First-principles data

According to harmonic transition-state theory on rev-vdW-DF2, the reaction SiH3SiH* → SiH3* + SiH* on Si-terminated HfSi(210) (axes b < c < a) (remark: this method missed its lab check on barriers; an adsorbate has partly split) has a log10(k_f/s⁻¹) at 200 °C of 6.6, a log10(k_f/s⁻¹) at 300 °C of 7.7 and a log10(k_f/s⁻¹) at 400 °C of 8.4. According to RPBE ΔSCF on r²SCAN+rVV10 geometries, an N atom (bonded to H, N and C) of intact adsorbed benzotriazole on uncovered (111) face of CoSi2 with a terminal silicon–cobalt–silicon trilayer (θ = 0.91 nm⁻²) (remark: its lab check passed, but had no case like this) has an E_B(N 1s) (E_F = 0, calibrated to one experimental line) of 401.14 eV. According to rev-vdW-DF2, the reaction CO2* → CO* + O* on Ir(111) precovered with 7.8 CO per nm² (1.03 nm² cell) (remark: not checked against measurements; the layer rearranges into a higher form than its reference, and a lower one may exist) has a surface reaction energy ΔE, each adsorbate in its own cell of -0.03 eV. At the r²SCAN+rVV10//rev-vdW-DF2 level, the reaction Rh(acac)(cod)* → Rh(acac)* + cod* on Rh(111) precovered with 11.4 Al per nm² (1.57 nm² cell, acac: acetylacetonate, cod: 1,5-cyclooctadiene) (remark: the same calculation in rev-vdW-DF2 missed its lab check on clean surfaces' barriers; the layer has a lower arrangement that the search missed; the barrier may be far too high, as the path may not begin at the reactant's lowest pose; the saddle has no imaginary mode on a rigid slab; the surface itself rearranges; the search may have missed a lower arrangement of the layer; the clean surface's value is doubtful; the slab's lower magnetic state isn't used; it binds differently on the clean surface) shows a change in transition-state energy from the clean surface, with both energies relative to the gas of -1.39 eV. According to ωB97M-V/C-PCM//B3LYP-D4, HF- and H3O⁺-induced rupture of the Si-O linkage in the Si(CH2OH)(OH)2-OSiH3 cluster (a model of a low-k film or a silane monolayer) in aqueous solution (1 M pre-complexed etchant, +3 explicit H2O, associative route) (remark: this method missed its lab check) has a free energy of the pre-reaction complex with respect to the isolated reactants at 25 °C of 12.8 kJ mol⁻¹, a ΔG at 25 °C from the separated reactants to the first transition state (Si–F bond formation with hydrogen transfer) of 53.3 kJ mol⁻¹, a ΔG for forming the first intermediate, an adduct, from the separate reactants at 25 °C of 44.3 kJ mol⁻¹, a Gibbs free energy of the second intermediate (adduct) relative to the separated reactants at 25 °C of 21.0 kJ mol⁻¹ and a ΔG_PC relative to isolated reactants (T = 25 °C) of 4.6 kJ mol⁻¹. At the r²SCAN-D4//ωB97X-D3(BJ) level, the gas-phase protolysis Si(CH3)3(N(CH3)2) + CH3CH2OH → Si(CH3)2(N(CH3)2)(OCH2CH3) + CH4 shows a Δ_rH(298 K) of -123.4 kJ mol⁻¹. According to transition-state theory on r²SCAN+rVV10 with PBEsol's prefactor, an isolated Mo adatom on a pseudomorphic Ru monolayer on W(110) (remark: not checked against measurements; a lower route may have been missed; the slab's magnetism may be an artefact; the clean slab's structure differs between functionals; the added element's arrangement is assumed; the prefactor is assumed, and may be tenfold off) has a surface exchange rate per path for the adatom at 25 °C of 0.68 s⁻¹, a surface exchange rate per path for the adatom at 100 °C of 250 s⁻¹, a surface exchange rate per path for the adatom at 250 °C of 210000 s⁻¹ and a surface exchange rate per path for the adatom at 400 °C of 8.7e+06 s⁻¹. According to rev-vdW-DF2, decomposition of SiH3N(CH3)2* to N(CH3)2* + SiH3* on t-MoSi2(112) with Si termination and a precoverage of 14.5 F/nm² (lateral cell area: 1.24 nm²) (remark: this method missed its lab check on clean surfaces' barriers; the surface itself rearranges; the layer has a lower arrangement that the search missed; the barrier may be too high, as the path starts above the reactants' lowest state; the layer rearranges into a higher form than its reference, and a lower one may exist; may include a further rebuilding of the surface) has a forward barrier E_a,fwd, referenced to the adsorbed reactant of 2.80 eV. At the RPBE on rescaled r²SCAN geometries level, a free-standing 0.48 nm diameter [100] nanowire of OsAl in Pm-3m (4 atoms per repeat, as Al2Os2) (remark: not checked against measurements) shows a formation energy per atom relative to the parent bulk crystal at 0 K of 1.881 eV/atom and an excess energy per unit nominal surface area at 0 K of 2.61 J m⁻². According to LAK on r²SCAN geometries, an In atom (with a share of the trapped electrons; neighbours O at 2.09, 2.13 and 2.23 Å; nearest metal In at 2.83 Å; 3.17 Å from the defect) at interstitial H (charge -1; as a hydroxyl; nearest metals In at 2.8 Å, In at 2.9 Å, Ga at 2.9 Å, In at 3.0 Å and In at 3.1 Å) in amorphous indium-gallium oxide (2:1 In:Ga) (remark: such values missed their lab check, which had only other elements; a learned potential made the glass; metals trap two of the electrons, and in HSE06 such forms are almost never as stable as charge +1; includes a lasting rearrangement of the glass) has a C_Q(¹¹⁵In) of -388 MHz and a quadrupolar asymmetry of 0.40. According to r2SCAN, an extra Mo atom in amorphous Y2Si2O7 (charge +2, mean over cells' lowest sites) (remark: a learned potential made the glass) has a Mo Bader charge of 1.42 e and a total magnetisation of 4 Bohr magnetons. At the HSE06 ΔSCF level, an As atom (bonded to 1 Al at 2.42 Å and 3 Ga at 2.45 to 2.49 Å; 4.1 Å from the defect's centre; 4.9 Å into the Al0.25Ga0.75As from the interface) at Ga on As's site (charge -2; 5.0 Å into the Al0.25Ga0.75As from the interface) in a stack of pseudomorphic Al0.25Ga0.75As on GaAs(001) (remark: atoms' shifts narrowly missed their lab check; one small model of the interface; the alloy is an ordered stand-in) shows a ΔE_B(As 3d) relative to the same atom in the defect-free system of -0.64 eV. According to HSE06, the Zr(Ga) defect in 3C-GaP (charge -1, spin 1, about Td symmetry, nucleus: P with 3 Ga at 2.33 to 2.34 Å and 1 Zr at 2.51 Å, 2.51 Å from the atom with the most spin, mean of 4 alike) has a Voronoi atomic spin population ρ of 0.065 electrons, a local s-channel spin population (PAW-sphere projection) of -0.005 electrons, an integrated p spin density inside the atomic PAW sphere of -0.022 electrons and an integrated d spin density inside the atomic PAW sphere of 0.018 electrons. According to HSE06, N_O in the vicinity of the SiO2/Si3N4 heterointerface (within a-SiO2, 0.3 Å beyond interface 2, first shell of 2 Si) (remark: one site in one model) has a spin-only total magnetic moment of the supercell, charge state +1 of 0.00 Bohr magnetons, a N–O bond length, the shortest bond of the N atom, in charge state +1 of 1.457 Å and an IAO partial charge on N (charge state +1) of -0.66 e. According to ωB97M-V without VV10//ωB97X-D3(BJ), gaseous TeH(OtBu) (name: (tert-butoxo)hydridotellurium) has a dipole moment of 1.37 D. At the optB88-vdW on rev-vdW-DF2 geometries level, an ordered monolayer of the phosphonic acid C8H19O3P (R-PO(OH)2 → RPO3H* + ½ H2, R = octyl) on bare TiC(100) (3.57 molecules per nm², 1 per cell) (remark: not checked against measurements) shows a reaction energy per molecule relative to the uncoated surface and gas-phase molecules (negative = favorable) of -2.85 eV. At the ωB97X-D3(BJ) level, the gas-phase abstraction Si(CH3)3(N(CH3)2) + O → Si(CH3)3(N(CH2)(CH3)) + OH shows an O-H distance (new bond, second product) of 0.98 Å, a Mayer bond order of the second product's new oxygen–hydrogen bond of 0.99 and a q_Hirshfeld(O) in product 2 of -0.17 e. At the HSE06 on r²SCAN+rVV10 geometries level, polar o-phase HfO2 (Pca2_1) doped with La on 6.25% of cation sites, with 1.56% of the O sites vacant for charge compensation and a further 1.56% vacant uncompensated (zero stress, single Hf30La2O62 SQS, homogeneous polarization switching via the tetragonal phase) (remark: the tetragonal structure is distorted) shows a computed band gap (at the transition state) of 1.7 eV. At the HSE06 level, a vanadium dopant on a Ga site in InGaZnO4 in P2/m (Ga and Zn ordered in rows, charge 0, spin 1, about Cs symmetry, nucleus: O with 1 V at 1.89 Å, 2 Zn at 1.98 Å and 1 Ga at 2.15 Å, 1.89 Å from the atom with the most spin) shows an a_iso(¹⁷O) of 3.26 MHz, an anisotropic ¹⁷O hyperfine coupling constant b (A∥ = a + 2b) of -2.15 MHz, a ¹⁷O nuclear quadrupole coupling e²Qq/h of 2.20 MHz, a η_EFG of 0.32, a Voronoi atomic spin population ρ of 0.015 electrons and a local s-channel spin population (PAW-sphere projection) of -0.001 electrons. According to optB88-vdW//rev-vdW-DF2, the reaction Al(Me-amd)(CH3)2* → Al(Me-amd)(CH3)* + CH3* on Al-terminated Ni2Al3(10-11) (Me-amd: N,N'-dimethylacetamidinate) (remark: this method puts whole depositions too far uphill) has a surface reaction energy ΔE, each adsorbate in its own cell of -0.69 eV. At the HSE06 on r²SCAN+rVV10 geometries level, polar orthorhombic (Pca21) ZrO2 with In on 6.25% of the cation sites and compensating vacancies on 1.56% of the O sites (clamped to the polar phase's (001) plane at -2% biaxial strain, in its own lowest orientation, one quasi-random Zr30In2O63 cell) (remark: not checked against measurements) shows a relative energy with respect to the ferroelectric Pca2_1 film of -22.1 meV per formula unit. According to r2SCAN, a Si dangling bond (backed by three Si, a centre of the Pb family) near the interface of Si(001)/Si4O5N2 system (0.9 Å into the Si from interface 1, total charge +1, reaction: Si-H → bare Si + H on a nearby anion) (remark: one path at one site in one model; the same calculation in HSE06 missed its lab check) has an E_FS relative to neutral passivated site + hole at Si VBM of 1.53 eV. According to r²SCAN+rVV10, a single Hf adatom at a close-packed step of Al(100) (remark: the adatom is metastable, as it's lower once it enters or rearranges the surface) has a nearest-neighbor Al distance at the step foot of 2.65 Å and a magnitude of the Hirshfeld-partitioned spin moment at the step foot of 0.00 Bohr magnetons. According to harmonic transition-state theory on r²SCAN+rVV10//rev-vdW-DF2, the reaction N2H4* → 2 NH2* on Ru(10-15) precovered with 2.2 tmm per nm² (1.35 nm² cell, tmm: trimethylenemethane) (remark: the same calculation in rev-vdW-DF2 missed its lab check on clean surfaces' barriers; the layer has a lower arrangement that the search missed; counts from the reactant's rearranged layer; the search may have missed a lower arrangement of the layer; any barrier to entering the layer is left out) has a log10 of the reactive sticking probability at 300 °C, assuming no blocking by the layer of 0.0. According to r²SCAN+rVV10, the ligand transfer F* + Ga(CH3)3 → CH3* + GaF(CH3)2, which hands CH3 to a top Al atom (originally bonded to 4 F and 2 O) on AlOF in the amorphous phase (A = 1.39 nm² per surface cell) (remark: one site of one small amorphous model; the starting site has a lower form) has an interatomic C-Al distance in the activated complex (bond made by the reaction) of 2.21 Å, an interatomic Ga-F distance in the activated complex (bond made by the reaction) of 2.14 Å, a Ga-C separation at the saddle point (bond broken in the reaction) of 2.12 Å, a F-Al separation at the saddle point (bond broken in the reaction) of 3.29 Å and a ν_imag of the transition state (lower bound) of 236 cm^-1. At the B3LYP-D4/C-PCM level, the first intermediate on the H3O⁺ acid-hydrolysis route for aqueous cleavage of the Si–O bond of Si(OH)3–OSi(OH)2F (cluster model of SiO2) (3 further explicit waters, etchant at 1 mol/L, associative path; at this point: adduct) shows a Si–O distance to the leaving group of 1.642 Å. According to HISS, Zn substituting for Al near the a-Al2O3/a-InGaZn4O7 interface (within a-Al2O3, 5.1 Å beyond interface 2, first shell of 5 O) (remark: one site in one model; includes a wider rearrangement of the stack; involves a charge at which the stack's own anions bond to each other; not converged with the cell's size; the same calculation in HSE06 missed its lab check) has a +1/-1 CTL referenced to the VBM of amorphous InGaZn4O7 of 2.11 eV. At the ωB97M-V//ωB97X-D3(BJ) level, the gas-phase ion-pair formation e⁻ + Zr(NMe2)(OH) → Zr(OH)⁻ + NMe2⁺ (rearranged) + e⁻ (remark: not checked against measurements; a ground state's spin is unsure; spin-contaminated) shows a thermodynamic threshold energy at 0 K of 8.99 eV. According to optB86b-vdW on r²SCAN geometries, K migration by the vacancy mechanism in ZrSi2 in Cmcm (on Si's site, paired with a vacancy of Si, axes c < a < b, rich limits set by the pure elements or spontaneous vacancies, ignoring other compounds) (remark: the same calculation in r2SCAN missed its lab check; diffusion in real samples may be far faster) has an E_a for diffusion, equilibrium c_v, Zr-rich of 0.74 eV and an E_a for diffusion, equilibrium c_v, Si-rich of 1.75 eV. According to r²SCAN+rVV10, W(CO)6 adsorbed on bare Si0.5Ge0.5(100), with buckled dimers (p(2×2)) (coverage 0.82 per nm², intact) (remark: one random arrangement of the alloy) has a distortion energy of the surface on adsorption of 0.01 eV, an E(adsorbate in adsorbed geometry) − E(relaxed free adsorbate) of 0.01 eV, an interaction energy (E_int) of the distorted fragments, adsorbate and surface of -0.54 eV and a change in nonlocal dispersion energy on adsorption of -0.39 eV. At the HISS level, the Mg(Cu) defect in Cu2O in Pn-3m (total magnetization (μB): 1 for q = 0, 0 for q = -1, metastable minimum for q = 0) shows a ΔQ (0/-1) of 3.18 amu^½ Å and a largest atomic displacement between the 0 and -1 charge states of 0.25 Å. According to RPBE ΔSCF on r²SCAN+rVV10 geometries, a Si atom (bonded to 3 C and N; one of 2 alike) of intact adsorbed SiMe3(NHSiMe3) on clean NiSi(010) (Pnma setting, b the shortest axis) (θ = 0.44 nm⁻²) (remark: its lab check passed, but had no case like this; the thin slab distorts; the surface is metastable, as it has a lower form; at best metastable, as a reacted form is lower) has an E_B(Si 2p3/2) (E_F = 0, calibrated to one experimental line) of 101.62 eV and a XPS chemical shift of Si 2p3/2 from the substrate component of 1.94 eV.